{"formula": "orthorhombic titanium monosilicide(100) surface", "sg": "Cmmm", "case": "film 9.0 angstroms in thickness", "xc": "PBE", "work function [eV]": 3.8}
{"formula": "rhombohedral Zn2SnGeO6", "sg": "R3", "case": "zinc-site gallium (Ga_Zn) (3-fold site), on 1 of 8 sublattice sites", "xc": "PBE+D3", "remark": "doubtful: it includes the strain energy of another functional's geometry", "substitution energy [eV]": 0.3}
{"formula": "NiCu2", "sg": "I4/mmm", "case": "(001) surface, 15.8 Å film", "xc": "PBEsol", "work function [eV]": 4.8}
{"formula": "monoclinic AgP2VSe6", "sg": "C2", "case": "2D form, number of layers: 2", "xc": "LDA", "net moment [μB/atom]": 0.2}
{"formula": "half-Heusler TiNiSn", "sg": "F-43m", "xc": "PBEsol", "lattice constant a [Å]": 5.868, "observed": "a = 5.93 Å (half-Heusler, MgAgAs type)"}
{"formula": "anti-Ruddlesden–Popper Ca4As2O", "sg": "I4/mmm", "case": "(100) surface, 4.5 Å film", "xc": "PBEsol", "mean distance to the nearest neighbour [Å]": 2.541, "distance between the film's outermost nuclei [Å]": 2.653, "shortest distance between two atoms [Å]": 2.250}
{"formula": "orthorhombic WMo(010) surface", "sg": "Cmme", "case": "film 6.7 angstroms in thickness", "xc": "PBEsol", "mean distance to the nearest neighbour [Å]": 2.656, "distance between the film's outermost nuclei [Å]": 4.309, "shortest distance between two atoms [Å]": 2.648}
{"formula": "YSc2AlN4", "sg": "Pmm2", "xc": "LDA", "remark": "doubtful: it includes the strain energy of another functional's geometry", "energy of formation [eV/atom]": -2.0}
{"formula": "monoclinic aluminium monoselenide", "sg": "C2/m", "case": "2D form, 1-layer", "xc": "r2SCAN+D3(BJ)", "cleavage energy [J/m2]": 0.2}
{"formula": "cubic CoCuAl(110) surface", "sg": "F-43m", "case": "film 7.7 angstroms in thickness", "xc": "WC", "net moment [μB/atom]": 0.5}
{"formula": "trigonal platinum diarsenide", "sg": "P-3m1", "case": "neutral vacant platinum site (Va_Pt), 27-atom supercell", "xc": "PBE+D3(BJ)", "mean outward shift of the defect site's first shell of neighbours [Å]": 0.136, "largest shift of a host atom [Å]": 0.154}
{"formula": "beta-carborundum", "case": "carbon-site nitrogen (N_C), on 1 of 16 sublattice sites", "xc": "PBEsol", "remark": "doubtful: it includes the strain energy of another functional's geometry", "substitution energy [eV]": -0.9}
{"formula": "rhombohedral MoAsF", "sg": "R3m", "case": "2D form, number of layers: 2", "xc": "HSE06", "remark": "doubtful", "ionization energy [eV]": 6.3}
{"formula": "2H Cu3Al martensite", "xc": "PBEsol", "volume [Å³/atom]": 12}
{"formula": "orthorhombic TaNb2C3(001) surface", "sg": "Immm", "case": "film 19.0 angstroms in thickness", "xc": "WC", "density of states within about 0.2 eV of the Fermi level [states/eV per atom]": 0.390}
{"formula": "MgZnSe2", "sg": "P-4m2", "case": "Fe substituting for Mg, 1 in 8", "xc": "MACE-MPA-0 (machine-learned potential)", "substitution energy [eV]": 2.6}
{"formula": "rhombohedral MgGeTi2O6", "sg": "R3", "xc": "rev-vdW-DF2", "hole mass (harmonic mean over directions) [m_e]": 6.914}
{"formula": "rhombohedral Mg2TiSnO6", "sg": "R3", "xc": "LDA", "computed widest gap near the Fermi level [eV]": 3.095, "computed gap between filled and empty levels [eV]": 3.095}
{"formula": "tetragonal Si3C", "sg": "P-4m2", "case": "silicon-site phosphorus (P_Si) (next to 2 C), 16.7% P-doped", "xc": "PBE+D4", "density of states within about 0.4 eV of the Fermi level [states/eV per atom]": 0.178}
{"formula": "rhombohedral In2AlGaS6", "sg": "R3", "xc": "PBE+D3", "mean electron mass [m_e]": 0.10}
{"formula": "InAlO3", "sg": "R32", "case": "Zn substituting for Al, 1 in 8", "xc": "PBE", "lattice constant a [Å]": 5.258, "lattice constant c [Å]": 13.86, "mean distance from the doped site to its 6 nearest neighbours [Å]": 2.139, "change in volume per atom [%]": 1.420}
{"formula": "tetragonal Ti2HfCN2(110) surface", "sg": "I4/mmm", "case": "film 8.9 angstroms in thickness", "xc": "r2SCAN", "remark": "doubtful: it includes the strain energy of another functional's geometry", "surface energy [J/m2]": 1.4}
{"formula": "CsInI2", "sg": "P-3m1", "case": "(10-10) surface, 9.0 Å film", "xc": "r2SCAN", "electron affinity [eV]": 2.4}
{"formula": "monoclinic zinc silicon nitride", "sg": "P21/c", "xc": "PET-MAD-S 1.6 (machine-learned potential)", "bulk modulus [GPa]": 182}